Calculated properties

compound; symmetry; functional; distance to the next valence band of its spin [eV]
Ca2La2CuTi3O12; P4/mmm; DFT-r2SCAN; 0.75